Computed values

crystal, symmetry, system, functional, lattice thermal conductivity along the a axis [W/m-K], b-direction phonon thermal conductivity kph [W/m-K], c-axis lattice thermal conductivity [W/m-K]
Ge3O4, P42/mbc, at 600 K, DFT (r2SCAN), 3.5, 3.5, 6.9